DFT results

With PET-OMAD-S+D3(BJ) (machine-learned potential), we obtain for Ag$_{2}$Zn$_{2}$AlGaTe$_{6}$ (space group P1) a lowest optical phonon at the zone centre (negative if imaginary) of 25.10 cm⁻¹. With MACE-MPA-0 (machine-learned potential), we obtain for Cd$_{5}$S$_{4}$Se (space group I4/m) (-2% uniaxial strain parallel to [001]) a volume of 21.3 Å³/atom. Calculations on K$_{4}$HClBr$_{2}$ (space group P2/m) with PET-OMAD-S (machine-learned potential) yield a bulk modulus of 14 GPa. Calculations on Be$_{2}$Zn$_{2}$S$_{3}$Se (space group P3m1) with PBEsol yield a volume of 17.4 Å³/atom. With PET-OMat-S (machine-learned potential), we obtain for BaAuSn (space group Pmmm) a formation energy of -0.68 eV/atom. Calculations on Nb$_{5}$TaC$_{3}$N$_{3}$ (space group P3m1) with r²SCAN yield a density of 8.955 g/cm³, a mean distance to the nearest neighbour of 2.232 Å, a lattice constant a of 3.002 Å, a lattice constant c of 17.19 Å and a mean distance from the Ta site to its 6 nearest neighbours of 2.251 Å. With rev-vdW-DF2, we obtain for HgN$_{6}$ (space group P2$_{1}$/c) (ε$_{biax}$ = -0.75% in the (100) plane) a volume of 16.7 Å³/atom. Calculations on Hf$_{2}$TaNiSi$_{4}$ (space group Pmm2) with PBEsol+DMFT yield a largest lasting moment of a d shell in the paramagnet of 0.033 μB, a largest instantaneous moment of a d shell of 0.965 μB and a mass enhancement of the quasiparticles of 1.017.